Simulation summary

Sr4Sn2Si3Ge (Cm) by GGA-PBEsol -> incompressibility 47 GPa
In3Ga5Se5S3 (P3m1), under 4 GPa by r²SCAN+D3(BJ) -> unit cell dimension a 3.714 Å, c-axis length 30.62 Å, ρ_calc 5.376 g/cc, mean nearest-neighbour distance 2.442 Å, shortest Ga–neighbor distance in the first coordination shell 2.353 Å, distance from gallium to the furthest atom in its first coordination sphere 2.562 Å
KNa2CuO2 (I4/mmm) by AM05 -> mean atomic volume 16.6 Å^3/atom
Ta2Hf2MoP5 (P-6m2), cell parameters taken from Ta2Nb2MoP5 by r²SCAN -> electronic density of states near the Fermi level (within about 0.2 eV) 0.554 states/eV per atom
Cs5AuO2S (P4/mmm) by LDA -> effective mass of electrons 0.89 m_e
rhombohedral potassium iodate (R3m) by HSE -> calculated minimum direct band gap 3.921 eV; vs measured: KIO3 (P1): optical gap 4.02 eV (single crystal, 298 K, optical absorption edge)
MoSe3 (Imma) by GGA-PBEsol -> electronic density of states near the Fermi level (within about 0.4 eV) 0.646 states/eV per atom, maximum phonon frequency at Γ (simulation cell) 279.5 cm⁻¹
RbAgS (P6_3/mmc) by HSE -> mean atomic volume 27.5 Å^3/atom
Fr2CaH4 (I4/mmm) by GGA-PBEsol -> effective mass of electrons 0.50 m_e
Na2RuBr6 (R-3) by rVV10 (remark: without LO-TO splitting) -> highest phonon wavenumber at q = 0 (without LO–TO splitting) 222 cm⁻¹
Ti4MoAl (P4/mmm) by PET-MAD-S 1.6 (machine-learned potential) (remark: without LO-TO splitting) -> highest phonon wavenumber at q = 0 (without LO–TO splitting) 311 cm⁻¹
Al2BPAs2 (P3m1) by LDA -> formation energy -0.11 eV per atom
Al3GaP2Bi2 (C2) by HSE -> calculated energy band gap 1.45 eV
CaGeI4 (C2/m) by LDA -> lowest optical-branch frequency at the BZ center (negative for an imaginary mode) 41.19 cm⁻¹
NaInZrSe3 (P2_1/m), cell parameters taken from AgInZrSe3 by GGA-PBEsol (remark: without LO-TO splitting) -> highest phonon wavenumber at q = 0 (without LO–TO splitting) 303 cm⁻¹
ordered Rb0.5Li0.5Br (Immm) by r²SCAN -> unit cell dimension a 4.303 Å, b-axis length 7.526 Å, c-axis length 15.58 Å, ρ_calc 3.320 g/cc, mean nearest-neighbour distance 2.756 Å, shortest Br–neighbor distance in the first coordination shell 2.503 Å
Sr2Ca2Bi2S (I4/mmm) by DD-RSH-CAM -> calculated minimum direct band gap 1.205 eV
V3Mo2Ru (P4/mmm) by PET-OMAD-S (machine-learned potential) (remark: without LO-TO splitting) -> highest phonon wavenumber at q = 0 (without LO–TO splitting) 313 cm⁻¹
Zr2As (P-62m) by HSE (remark: without LO-TO splitting) -> highest phonon wavenumber at q = 0 (without LO–TO splitting) 301 cm⁻¹
Ca4Ga6O13 (I-43m) by MACE-MPA-0 (machine-learned potential) -> incompressibility 81 GPa
Pt3Pd3Ag3InGa2 (Cmm2) by optB88-vdW -> electronic density of states near the Fermi level (within about 0.4 eV) 0.284 states/eV per atom
MgAgSn2 (P4/mmm) by rMS-RPBEl -> electronic density of states near the Fermi level (within about 0.2 eV) 0.353 states/eV per atom, average Fermi velocity 10.55 10⁵ m/s
MnCo4Ga3 (R-3m), -2.4% equibiaxial strain in (0001) by r²SCAN+rVV10 -> mean atomic volume 11.1 Å^3/atom
SnSi2 (Imma), under 1 GPa by GFN1-xTB (tight binding) -> mean atomic volume 24.4 Å^3/atom
RbAlSbH (R3m) by PET-MAD-S 1.6 (machine-learned potential) -> lowest optical-branch frequency at the BZ center (negative for an imaginary mode) 71.20 cm⁻¹
Cu3VSe3Te (R3m), cell parameters taken from Cu3VS3Te by HSE -> lowest optical-branch frequency at the BZ center (negative for an imaginary mode) 61.82 cm⁻¹
Na6S2Se (I4/mmm) by PET-OMat-S (machine-learned potential) (remark: without LO-TO splitting) -> highest phonon wavenumber at q = 0 (without LO–TO splitting) 248 cm⁻¹
ordered Cd0.25Hg0.75O (Pm), +2% equibiaxial strain in (010) by r²SCAN+D3(BJ) -> unit cell dimension a 3.545 Å, b-axis length 5.115 Å, c-axis length 6.977 Å, ρ_calc 10.40 g/cc, out-of-plane strain normal to (010) -2.419 %
TiTeSe (Cm) by LDA -> calculated energy band gap 0.00 eV
Ti3AlN2 MAX phase, cell parameters taken from Ti3GaN2 by GGA-PBEsol -> electrical resistivity at 300 K 43.2 uOhm cm
SrAg2GaIn (Imm2) by r²SCAN -> electrical resistivity at 300 K 19.5 uOhm cm
Cd5SnS5Te (P3m1) by MACE-MPA-0 (machine-learned potential) -> formation energy -0.40 eV per atom